Computed values

We ran rev-vdW-DF2 on the reaction Mo(CO)* → Mo* + CO* on Si-terminated Mo3Si(110) (remark: this method missed its lab check; an earlier saddle may be higher) and found that its activation energy from the adsorbed reactant is 0.35 eV.